First-principles data

Mg4Au3Bi (R-3m), neutral B interstitial, 32-atom cell; HSE06; density of electronic states g(E) within roughly 0.4 eV on either side of the Fermi level 0.241 states/eV per atom